Computed values

Compound  Space group  Case  Theory  Remark  Classical electron-capture energy barrier from the crossing of the configuration-coordinate curves, initial charge 0 [eV]  ΔEb for e⁻ capture (Marcus), initial charge state 0 [eV]
ordered Hf0.5Zr0.5O2  No. 7  Y–H complex (Y(Zr)–H(i)), net spin 0 μB at charge 0 and 1 μB at charge -1  DD-r2SCAN  one charge is never the lowest (negative U); from an extrapolated curve; such barriers missed their lab check, and real ones can be far lower  0.07  0.09
diamond cubic Si  Fd-3m  C on Si's site next to interstitial Cl, net spin 1 μB at charge 0 and 0 μB at charge -1, in a metastable form at charge -1  HISS  one charge would lose its carrier to a band; such barriers missed their lab check, and real ones can be far lower  0.10  0.10